Computed values

Calculations on Co-site Sn in rhombohedral LaCoO3 (lanthanum cobaltate) [R-3c, no. 167] (substituted fraction x = 1/8) with DFT-PBEsol yield a substitutional energy of -0.9 eV.
With DFT-PBE, we obtain for tetragonal LaGeSn [I-4m2, no. 119] an enthalpy of formation of -0.6 eV atom⁻¹.
With DFT-PBE, we obtain for a (11-20)-oriented rhombohedral HfMoFe2Sb2 surface [R3m, no. 160] (8.4 Å thick film) (remark: doubtful: it includes the strain energy of another functional's geometry) a surface formation energy of 1.8 J m-2.
With DFT-PBEsol, we obtain for a neutral vacant Zn site in MgCu2-type ZrZn2 (24-atom supercell) an average outward displacement of the defect's nearest neighbors of -0.062 Å and a maximum atomic displacement in the host lattice of 0.064 Å.
With MACE-MPA-0 (machine-learned potential), we obtain for N-site O (site 1 of 5) in trigonal Zr5HfCN5 [P3m1, no. 156] (substituted fraction x = 1/15) a substitutional energy of -1.6 eV.
With DFT-PBE, we obtain for cubic Al4AsP3 [Pm-3m, no. 221] a volume of 17 Å3/atom.
Calculations on cubic Pt3Au [Pm-3m, no. 221] with DFT-PBEsol yield a bulk modulus of 261 GPa.
Calculations on tetragonal PbS2 (lead disulfide) [I4/mcm, no. 140] with DFT-PBEsol yield a cell length a of 6.070 Å and a c-axis lattice parameter of 7.460 Å.
Calculations on a (010)-oriented orthorhombic MgZn2SeTe2 surface [Imm2, no. 44] (8.6 Å thick film) with HSE06@PBE yield a calculated minimum vertical band gap of 2.343 eV.
With DFT-PBEsol, we obtain for a (010)-oriented monoclinic InScN2 surface [Cm, no. 8] (3.5 Å thick film) an ionisation energy of 4.4 eV.
Calculations on monoclinic Ni2Cu2Al3 [C2/m, no. 12] with MACE-MPA-0 (machine-learned potential) yield an enthalpy of formation of -0.4 eV atom⁻¹.
Calculations on a (001) film of Al2Si2O7 (about 9 Å thick (on the ordered crystal's own axes), with In for the outermost Al) with DFT-PBEsol yield an average nearest-neighbour interatomic distance of 1.670 Å, a thickness between the outermost atoms of 7.558 Å and a substituent–host nearest-neighbor distance in the film of 1.937 Å.